otherwise H-terminated 4H-SiC(0001̄) with bilayer steps, reaction N2(g) → N2* (addition to dangling bonds; one N atom bonds to each site) at two neighbouring atoms of a step's edge (bare Si and bare Si), 2.62 nm² simulation cell by r2SCAN+rVV10 (remark: its electronic state is in doubt) → distance between N and Si at the transition state, the shorter of two bonds the reaction forms 2.31 Å, distance between N and Si at the transition state, the longer of two bonds the reaction forms 4.52 Å, lower bound on the imaginary frequency of the transition state 138 1/cm